DFT results

Calculations on CrVO4-type ferric vanadate with r2SCAN+U yield a Li insertion capacity of 151 mAh/g.
Calculations on LiYF4 in I41/a with G0W0@r2SCAN yield a minimum direct gap from r²SCAN-based G₀W₀ of 12.62 eV and an energy difference between the lowest direct and fundamental quasiparticle gaps (G₀W₀, r²SCAN starting point) of 0.03 eV. Experiment gives LiYF4 (I41/a) an optical gap of 10.7 eV (single crystal, reflection spectra).
With DFT (r2SCAN), we obtain for MnTi3N4 in Pm-3m a largest atomic magnetic moment of 3.35 Bohr magnetons, a net magnetization of 0.55 T, a Fermi-level spin polarization magnitude of 7 % and a FM stabilisation energy against the most favourable competing order of 55 meV per magnetic atom.
With DFT (r2SCAN), we obtain for rhombohedral platinum mercury aluminum silicide (Pt5Hg2AlSi7) in R3m a modulus of elasticity in shear of 30 GPa and a tensile modulus of 83 GPa.